Calculated properties

compound	case	theory	remark	total electron-impact ionization cross section Q_ion(70 eV) [Å²]	total electron-impact ionization cross section Q_ion(100 eV) [Å²]	total electron-impact ionization cross section Q_ion(200 eV) [Å²]	total electron-impact ionization cross section Q_ion(500 eV) [Å²]	total electron-impact ionization cross section Q_ion(1000 eV) [Å²]
gaseous Sb(iPr)Cl2	name: dichloro(isopropyl)antimony	binary-encounter-Bethe (BEB) theory on Hartree-Fock orbitals with an ωB97M-V threshold	not checked against measurements	18.2	17.4	13.4	7.67	4.60